{"compound": "low-density amorphous structure of InGaZnO4 at 5.24 grams per cubic centimetre", "system": "O atom (bonded to 1 In and 2 Ga at 1.83 to 2.20 Å), defect-free, quenched sample 3", "method": "r²SCAN", "remark": "such values missed their lab check; a learned potential made the glass", "¹⁷O C_Q [MHz]": 6.42, "EFG asymmetry parameter η": 0.65}